Computed values

DFT-PBEsol run on arsenopyrite-type RuSbS finished: mean distance from the Ru site to its 3 nearest neighbours = 2.332 Å